Density: calculated and measured

TiZn16 (Cmcm). Measurements give 6.99 g/cm³ (X-ray density, X-ray diffraction). Calculations give 7.4 g/cm³ with r²SCAN.

FePSe (P21/c). In the lab it is 6.2 g/cm³ (arsenopyrite type, 298 K, X-ray density). Calculations give 6.5 g/cm³ with HSE, 6.37 g/cm³ with r2SCAN+rVV10 and 6.357 g/cm³ with r²SCAN.

perovskite ErFeO3. Experiment gives 8.069 g/cm³ (single crystal, X-ray density, X-ray diffraction). Calculations give 8.14 g/cm³ with r2SCAN+U and 8.2 g/cm³ with r²SCAN.

cerussite (PbCO3) (Pnma). Experiment gives 6.5 g/cm³ (cerussite), 6.6 g/cm³ (cerussite, average for mineral), 6.55 g/cm³ (cerussite, aragonite type, specific gravity) and 6.51 g/cm³ (cerussite, single crystal, specific gravity, natural gem mineral). Calculations give 6.674 g/cm³ with GGA-PBEsol, 6.58 g/cm³ with r²SCAN and 6.296 g/cm³ with GGA-PBE.

TlPrTe2 (R-3m). Experiment gives 6.76 g/cm³ (α-NaFeO2 type, X-ray density). Calculations give 6.68 g/cm³ with r²SCAN, 6.63 g/cm³ with GGA-PBE and 7.185 g/cm³ with GGA-PBEsol.

parsonsite (Pb2UO2(PO4)2). In the lab it is 6.29 g/cm³ (anhydrous parsonite) and 6.23 g/cm³ (parsonsite). Calculations give 6.1 g/cm³ with HSE and 6.23 g/cm³ with r²SCAN.

Sm3CuSnS7 (P63). Measurements give 5.49 g/cm³ (hexagonal, calculated from X-ray cell). Calculations give 5.34 g/cm³ with r²SCAN.

beta-Y2Si2O7. Measurements give 4.02 g/cm³ (β, theoretical (X-ray) density). Calculations give 4.02 g/cm³ with PBE0, 3.919 g/cm³ with GGA-PBE and 4.14 g/cm³ with DFT-LDA.